DFT results

HoCr6Ge6 in #38; r²SCAN; formation energy -0.19 eV atom⁻¹
HfZr9Zn2 in #123; r²SCAN; formation energy -0.06 eV atom⁻¹
KLiPa2S5 in #140; r²SCAN; formation energy -1.84 eV atom⁻¹
La6YIn in #123; r²SCAN; formation energy -0.17 eV atom⁻¹
Np3PS2 in #71; r²SCAN; formation energy -1.92 eV atom⁻¹
Y4ZnN3 in #194; r²SCAN; formation energy -1.47 eV atom⁻¹
TlCaSeI in #160; r2SCAN+rVV10; formation energy -1.45 eV atom⁻¹
SrAu6Ge4 in #121; r²SCAN; formation energy -0.14 eV atom⁻¹
CaNi2Al3 in #63; r²SCAN; formation energy -0.54 eV atom⁻¹
RbMnTe2 in #119; r2SCAN+rVV10; formation energy -0.73 eV atom⁻¹
UMn2Si2 in #139; r²SCAN; formation energy -0.47 eV atom⁻¹
Ba2PbCeO6 in #14; r²SCAN; formation energy -2.70 eV atom⁻¹
ScCu4Si2 in #166; r²SCAN; formation energy -0.32 eV atom⁻¹
Ag12ZnAl6 in R-3; r²SCAN; formation energy -0.02 eV atom⁻¹
Y5ScIr6 in #65; r²SCAN; formation energy -0.88 eV atom⁻¹
CaCuMgF6 in #163; r²SCAN; formation energy -3.26 eV atom⁻¹